Simulation summary

Compound & Space group & System & Method & Remark & Result \\
\hline
silver chromium thiophosphate & P2/c, monoclinic & -2.4% [001] uniaxial strain & r2SCAN+rVV10 & not the ground state & me* 1.47 m_0 \\
SrIrNiBiSb & P4/nmm & - & SG4 & - & reflectance (589 nm) 42.47 %; index of refraction n for 589 nm light 2.381; extinction coefficient at 589 nm 2.263; index of refraction n for 193 nm light 1.549; extinction coefficient at 193 nm 2.222 \\
NaSnCl3 & Cm & - & PBEsol & - & θD from the mean sound velocity 165.7 K \\
HgZrSc4 & P4/mmm, tetragonal & - & r2SCAN+SOC & - & DOS within ~0.2 eV of EF 1.374 states/eV per atom \\